Computed values

monoclinic soda ash in No. 12 (under biaxial strain of +1.5% in the (001) plane) was studied in mBJ, where its calculated band gap equals 7.54 eV.

Within r²SCAN, monoclinic PbGeSi$_{10}$ in No. 8 (remark: doubtful: the gap is so narrow that the bands may be crossed or inverted) is found to have a calculated band gap of 0.13 eV.

AlInP2 in P-3m1 was studied in PBE+D3(BJ), where its density equals 3.935 g/cm³, its mean distance to the nearest neighbour equals 2.457 Å, its lattice constant a equals 3.732 Å, its lattice constant c equals 14.26 Å and its mean distance from the In site to its 3 nearest neighbours equals 2.784 Å.

A two-dimensional crystal of TiHf$_2$S$_6$ was studied in DFT-LDA, where its electron affinity equals 5.80 eV.

Within HSE06@PBE, rhombohedral Nb$_2$Li$_{16}$N$_8$O in No. 148 is found to have a calculated smallest direct gap of 4.681 eV.

monoclinic GeSi$_2$O$_6$ in No. 5 (under biaxial strain of +1% in the (001) plane) was studied in HSE06@PBE, where its calculated smallest direct gap equals 6.655 eV.

AlBi2FeO6 in R-3, No. 148 (+2% biaxial strain in the (0001) plane) was studied in GGA-PBE (remark: doubtful), where its hole mass (harmonic mean over directions) equals 2.139 m_e.

trigonal CdSiCS in No. 156 was studied in GGA-PBEsol, where its formation energy equals 0.54 eV/atom.

hexagonal CuAl in No. 194 (keeping the SnCu lattice) was studied in PW91, where its density of states within about 0.2 eV of the Fermi level equals 0.533 states/eV per atom and its mean Fermi velocity equals 8.657 10⁵ m/s.

Within PET-OMat-S (machine-learned potential), rhombohedral AlGaAsSb in No. 160 is found to have a bulk modulus of 52 GPa.

Within GGA-PBEsol, trigonal Ge$_2$Si in No. 156 (+0.75% [11$\bar{2}$0] uniaxial strain) (remark: doubtful: the gap is so narrow that the bands may be inverted) is found to have a hole mass (harmonic mean over directions) of 0.082 m_e.

trigonal MoWSe$_3$Te in No. 156 (-0.8% [0001] uniaxial strain) was studied in PET-OMAD-S+D3(BJ) (machine-learned potential), where its volume equals 19.6 Å³/atom.

trigonal InCaLiF$_6$ in No. 163 was studied in PET-MAD-S 1.6 (machine-learned potential), where its shear modulus (Hill average) equals 28.33 GPa, its Young's modulus (Hill average) equals 73.76 GPa, its elastic constant C11 equals 97.40 GPa, its elastic constant C12 equals 46.77 GPa, its elastic constant C13 equals 48.72 GPa and its elastic constant C33 equals 78.16 GPa.

Within PBE+U, monoclinic SnMn$_2$La$_2$O$_9$ in No. 12 is found to have a volume of 13.2 Å³/atom.

Within GGA-PBEsol, α-quartz germania in No. 154 (+1.5% [1$\bar{1}$00] uniaxial strain) is found to have a mean transverse strain of -0.378 %.

Within GGA-PBE, trigonal magnesium phosphide in No. 164 is found to have a calculated band gap of 1.23 eV. In experiments on Mg3P2 (Ia-3), the band gap is 1.6 eV (approximate value).

Ca2PbSnO6 in P4/mmm was studied in GGA-PBE, where its formation energy equals -1.64 eV/atom.

monoclinic Al$_8$YRb in No. 12 (under biaxial strain of +1% in the (010) plane) was studied in DFT-LDA (remark: doubtful), where its density of states within about 0.2 eV of the Fermi level equals 0.284 states/eV per atom.

orthorhombic Al$_2$TiLa$_3$O$_9$ in No. 65 (+1.6% biaxial strain in (001), no Poisson relaxation) was studied in WC, where its net magnetic moment equals 0.06 μB/atom.

orthorhombic CuPd$_2$ in No. 63 (under 8 GPa pressure) was studied in PW91, where its density of states within about 0.2 eV of the Fermi level equals 0.884 states/eV per atom.

Within WC, orthorhombic Sn$_8$AuAg in No. 21 is found to have a volume of 25.4 Å³/atom.

Within PET-OMat-S+D3(BJ) (machine-learned potential), orthorhombic Cd$_5$Se$_3$Te$_2$ in No. 44 is found to have a volume of 30.9 Å³/atom.

orthorhombic Ni$_3$Fe$_5$ in No. 21 (+2% biaxial strain in (001), no Poisson relaxation) was studied in DFT-LDA, where its density of states within about 0.2 eV of the Fermi level equals 0.858 states/eV per atom, its spin polarisation near the Fermi level equals -62.97 % and its largest spin moment on one atom equals 2.735 μB.

monoclinic AlSc$_2$N$_3$ in No. 12 was studied in GGA-PBE, where its hole mass (harmonic mean over directions) equals 0.328 m_e, its shear modulus (Hill average) equals 154.5 GPa, its Young's modulus (Hill average) equals 370.3 GPa, its Poisson's ratio (Hill average) equals 0.198 and its longitudinal speed of sound in a polycrystal equals 9.954 km/s.

monoclinic PtSnSSe$_3$ in No. 6 was studied in HSE06@PBE, where its calculated smallest direct gap equals 0.931 eV.

tetragonal AlInPAs in No. 115 (keeping the InGaPAs lattice) was studied in GGA-PBEsol, where its calculated band gap equals 0.74 eV.

YGaAl2N4 in C2/m (+1% uniaxial strain along [100], other dimensions held) was studied in GGA-PBEsol, where its mean electron effective mass equals 0.44 m_e.

tetragonal GaFeMo in No. 107 was studied in AM05 (remark: doubtful), where its volume equals 12.8 Å³/atom.

rhombohedral NbZrCSi in No. 160 was studied in MACE-MPA-0 (machine-learned potential), where its formation energy equals -0.60 eV/atom.

Within r²SCAN, monoclinic Zn$_3$SeTe$_2$ in No. 12 is found to have a mean distance from the Zn site to its 6 nearest neighbours of 2.813 Å.

A two-dimensional crystal of aluminum nitride was studied in HSE06@PBE, where its calculated smallest direct gap equals 4.882 eV.

C15 Ni$_2$La was studied in PET-OMAD-S (machine-learned potential), where its lowest optical phonon at the zone centre (negative if imaginary) equals 97.42 cm⁻¹.